First-principles data

BCl$_3$ at the OH-terminated Si(111) surface, one OH per topmost Si, coverage 0.87 × 10¹⁴ cm⁻², molecular state by r²SCAN+rVV10 (remark: an idealized termination; a bond of the surface opens) → shift in the local vacuum level above the surface upon adsorption 1.17 eV